First-principles data

The band of the Si-H stretch of SiH bonded to three Si (mixed with the Ge-H stretch of GeH3 bonded to Si; 2 modes per cell) at the reacting site before the step GeH3* → GeH* + H2(g) (at two bonded surface atoms (Si-GeH3 and Si-H)) on H/Si(110) (H-capped everywhere but the reacting site) (1.3 nm² supercell) was studied in PBEsol (remark: not checked against measurements), where its IR intensity per cell with the field normal to the surface equals 8.5 km/mol.